Simulation summary

SevenNet-0 (machine-learned potential) gives BNbO4 (F-43m) (remark: without LO-TO splitting) a highest zone-center phonon frequency of 1131 cm-1.
rVV10+SOC gives Br1 Lu1 S1 (No. 59) a theoretical smallest direct gap of 2.554 eV.
r²SCAN predicts that Ba2 F1 N1 (No. 166) (remark: doubtful) has a static dielectric constant of 140.4.
LDA predicts that CrIr3 (Pm-3m) (+0.75% biaxial strain in the (110) plane) has a density of states within about 0.2 eV of the Fermi level of 0.750 states/eV per atom, a mean Fermi velocity of 5.385 10⁵ m/s, a spin polarisation near the Fermi level of 36.78 %, a largest spin moment on one atom of 1.402 μB, an energy relative to the unstrained cell of 3.676 meV/atom and a mean in-plane stress, positive in tension of 5.982 GPa.